DFT results

We ran RPBE on a single Mo adatom on fcc Co(100) and found that its adatom–Co bond length (shortest) at the lowest-barrier diffusion transition state is 2.14 Å, its vertical distance above the clean surface's outermost atom at the saddle of the minimum-barrier hop is 1.50 Å, its QTAIM (Bader) charge at the saddle point of the lowest-barrier hop is 0.37 e and its magnitude of the Hirshfeld atomic spin population N↑ − N↓ of the adatom at the easiest hop's saddle point is 1.52 Bohr magnetons.